DFT results

LDA gives Ru substituting for Mo in 2H-MoSe2 [P63/mmc] (1 in 8) (remark: doubtful: the moment doesn't fit the electron count, so bands are partly filled on this k-mesh) a total spin magnetic moment of the cell of 0.501 Bohr magnetons and a maximum site-projected spin moment of 0.200 Bohr magnetons.

r2SCAN gives Br substituting for O (3-fold site) in HfO2 [Pca21] (1 in 16) a total spin magnetic moment of the cell of 1 Bohr magnetons and a maximum site-projected spin moment of 0.190 Bohr magnetons.

r2SCAN+D3(BJ) predicts that P substituting for Te in WMo3Se6Te2 [P-6m2] (1 in 6) (remark: doubtful: the moment doesn't fit the electron count, so bands are partly filled on this k-mesh) has a total spin magnetic moment of the cell of 0.873 Bohr magnetons and a maximum site-projected spin moment of 0.131 Bohr magnetons.

PBEsol predicts that Co substituting for Cu in Cu2CrGaO4 [C2/m] (1 in 8) has a total spin magnetic moment of the cell of 2 Bohr magnetons and a maximum site-projected spin moment of 2.440 Bohr magnetons.

PBEsol gives a tellurium atom occupying a bromine lattice site (Te_Br) (site 1 of 2) in AuCs4Br3 [Cmmm] (substitution level 1/12) a total spin magnetic moment of the cell of 1 Bohr magnetons.

M11 gives a lead atom occupying a gallium lattice site (Pb_Ga) (next to 4 P) in Al4Ga3P6As [R3m] (substitution level 1/9) (remark: doubtful) a total spin magnetic moment of the cell of 1 Bohr magnetons.

r2SCAN predicts that Mg substituting for W in tetragonal WO3 [P4/ncc] (1 in 8) (remark: doubtful: the moment doesn't fit the electron count, so bands are partly filled on this k-mesh) has a total spin magnetic moment of the cell of 3.556 Bohr magnetons and a maximum site-projected spin moment of 1.124 Bohr magnetons.

r2SCAN+rVV10 predicts that a tin atom occupying an aluminum lattice site (Sn_Al) (site 1 of 2) in ordered Sc0.5Al0.5N [P3m1] (substitution level 1/8) (remark: doubtful) has a total spin magnetic moment of the cell of 0.000 Bohr magnetons and a maximum site-projected spin moment of 0.000 Bohr magnetons.

TM predicts that an antimony atom occupying a magnesium lattice site (Sb_Mg) (site 3 of 3) in ordered MgS0.25Te0.75 [Pmn21] (substitution level 1/16) has a total spin magnetic moment of the cell of 1 Bohr magnetons and a maximum site-projected spin moment of 0.288 Bohr magnetons.

r2SCAN predicts that a tellurium atom occupying a ruthenium lattice site (Te_Ru) in RuLaBa2O6 [R-3] (substitution level 1/4) (remark: not the ground state) has a total spin magnetic moment of the cell of 8 Bohr magnetons and a maximum site-projected spin moment of 1.657 Bohr magnetons.

SCAN+rVV10 predicts that a molybdenum atom occupying a tin lattice site (Mo_Sn) in NaCl-type tin selenide (substitution level 1/16) (remark: doubtful: the moment doesn't fit the electron count, so bands are partly filled on this k-mesh) has a total spin magnetic moment of the cell of 3.114 Bohr magnetons and a maximum site-projected spin moment of 2.436 Bohr magnetons.

r2SCAN predicts that a neutral Ga vacancy (site 2 of 2) in CrGa2AlO6 [R3] (40-atom cell) has a total spin magnetic moment of the cell of 9 Bohr magnetons and a maximum site-projected spin moment of 2.180 Bohr magnetons.

r2SCAN+D3(BJ) predicts that the neutral nitrogen vacancy (V_N) (next to 1 Al, 2 Ga and 1 Sc) in ordered Sc0.5Ga0.25Al0.25N [Pm] (32 atoms/cell) has a total spin magnetic moment of the cell of 1 Bohr magnetons and a maximum site-projected spin moment of 0.090 Bohr magnetons.

PBEsol predicts that the neutral antimony vacancy (V_Sb) in SrSbO2Cl [Cmcm] (30 atoms/cell) has a total spin magnetic moment of the cell of 1 Bohr magnetons and a maximum site-projected spin moment of 0.107 Bohr magnetons.

PBEsol predicts that Fe substituting for Ru in NaBa3RuO6 [R-3c] (1 in 4) (remark: not the ground state) has a total spin magnetic moment of the cell of 12 Bohr magnetons.

MS0 predicts that Y substituting for W in 2H-WS2 [P63/mmc] (1 in 8) (remark: doubtful: the moment doesn't fit the electron count, so bands are partly filled on this k-mesh) has a total spin magnetic moment of the cell of 2.063 Bohr magnetons and a maximum site-projected spin moment of 0.371 Bohr magnetons.

PBEsol+D3(BJ) gives a gold atom occupying a beryllium lattice site (Au_Be) (site 1 of 2) in Be2MgTe3 [Cc] (substitution level 1/12) (remark: doubtful: the moment doesn't fit the electron count, so bands are partly filled on this k-mesh) a total spin magnetic moment of the cell of 0.780 Bohr magnetons and a maximum site-projected spin moment of 0.115 Bohr magnetons.

r2SCAN predicts that the neutral oxygen vacancy (V_O) (site 2 of 3) in double perovskite ReLa2LiO6 (40 atoms/cell) (remark: doubtful) has a total spin magnetic moment of the cell of 10 Bohr magnetons.

PBEsol predicts that N substituting for O (2-fold site) in MnSeO4 [Pnma] (6.25% N) (remark: not the ground state) has a total spin magnetic moment of the cell of 19 Bohr magnetons and a maximum site-projected spin moment of 4.154 Bohr magnetons.

HSE06 gives H substituting for O (site 1 of 2) in CdBi2PbO6 [R3] (1 in 24) a total spin magnetic moment of the cell of 1 Bohr magnetons and a maximum site-projected spin moment of 0.206 Bohr magnetons.

vdW-DF predicts that a gallium atom occupying a tin lattice site (Ga_Sn) in SnMnFe2N [P4/mmm] (with 12.5% gallium) has a total spin magnetic moment of the cell of 32.34 Bohr magnetons and a maximum site-projected spin moment of 1.990 Bohr magnetons.

r2SCAN+D3(BJ)-ATM gives a cadmium atom occupying a sodium lattice site (Cd_Na) in Na2CsAs [Pmmn] (substitution level 1/16) (remark: doubtful: the moment doesn't fit the electron count, so bands are partly filled on this k-mesh) a total spin magnetic moment of the cell of 0.750 Bohr magnetons and a maximum site-projected spin moment of 0.103 Bohr magnetons.

mBJ predicts that a hafnium atom occupying a vanadium lattice site (Hf_V) in kagome-staircase nickel orthovanadate (substitution level 1/4) has a total spin magnetic moment of the cell of 11 Bohr magnetons and a maximum site-projected spin moment of 1.761 Bohr magnetons.

PBEsol predicts that a niobium atom occupying a gallium lattice site (Nb_Ga) in Ga2Te5 (digallium pentatelluride) [I4/m] (with 25% niobium) (remark: doubtful) has a total spin magnetic moment of the cell of 0.445 Bohr magnetons and a maximum site-projected spin moment of 0.314 Bohr magnetons.